compound & space group & theory & remark & hole effective mass (harmonic mean over directions) [mₑ] \\
\hline
SnHf$_3$O$_8$ (tin hafnium oxide) & P3m1, #156 & PBE & doubtful & 1.789 \\
KLiAu$_2$S$_2$ (potassium lithium gold sulfide) & Amm2, #38 & PBE & - & 1.046 \\